DFT results

MACE-MPA-0 (machine-learned potential) gives TaNb3Co4 (Pm) a ΔE_mix vs. Cmcm TaCo and Cmcm NbCo of 0.170 meV/atom.